Q: What does rev-vdW-DF2 give for the band of the bend of SiH bonded to three Si (8 modes per cell) at the reacting site after the step Si-H* + Ru(EtCp)(dmpd) → Si-Ru(EtCp)* + Hdmpd (dmpd = 2,4-dimethylpentadienyl) on Si(100)-(2×1), with one H on each dimer atom (1.2 nm² cell) (remark: the product may have lower forms)?
A: The intensity-weighted average harmonic wavenumber is 598 cm⁻¹.